Calculated properties

Formula; Functional; Mass per unit volume [g cm⁻³]; Number density of atoms [atoms/nm³]; ⟨CN_cation⟩
amorphous silicon aluminum oxide (Al/(Si+Al) = 0.25); a learned potential; 2.287; 68.502; 4.022